DFT results

Crystal  Symmetry  System  Functional  Calculated bandgap [eV]  measured
Li3Ni3AgO8  No. 166  10 GPa  PBEsol  0.0  -
Al6MoO12  No. 148  [11-20], [1-100] shear strain component = +3.38%  HSE06  3.6  -
Hf4CoIr3Sb4  No. 215  -3% [111] uniaxial strain  PBEsol  1.0  -
ordered ZnSn0.5Ge0.5O3  No. 146  under biaxial strain of +0.8% in the (10-10) plane  PBEsol  1.3  -
HgSTe4  No. 59  -  WC  0.0  -
wurtzite AlN  P63mc  +1% biaxial strain in the (0001) plane  PBEsol  3.9  unstrained AlN (2H, P63mc): band gap 6.2 eV (300 K)
Ta2MoS8  Cmmm  -  r2SCAN+rVV10  0.0  -
Se  P3121  -  LDA  0.2  band gap 1.8 eV (298 K)